zinc-blende AlP [F-43m], +0.5% biaxial strain in the (001) plane / revPBE+D3 / directional harmonic mean hole mass ⟨1/mh*⟩⁻¹ 0.344 mₑ / strain energy Es 0.420 meV per atom / half-trace of the in-plane stress tensor (compression negative) 0.625 GPa